α-quartz SiO2(0001) slab with geminal silanols at 9.7 per nm², band of the O-H stretch of hydrogen-bonded OH bonded to Si (the lower in wavenumber of 2 such; 2 modes per cell) at the reacting site before the step O-H* + SiMe3(NMe2) → O-SiMe3* + HNMe2, cell area 1.4 nm² by GGA-PBEsol (remark: not checked against measurements) -> infrared intensity per cell for polarization perpendicular to the surface 7.4 km/mol